Simulation summary

Formula  System  Method  Remark  Thermodynamic transition level (+4/+3) with respect to the valence band maximum of orthorhombic Hf0.5Zr0.5O2 [eV]
an O vacancy with added N near the interface of orthorhombic Hf0.5Zr0.5O2(100) on amorphous SiO2  0.7 Å into the orthorhombic Hf0.5Zr0.5O2 from interface 1  hybrid DFT (HSE06)  one site in one model; includes a wider rearrangement of the stack; its depth differs with its charge; this method missed its lab check  2.11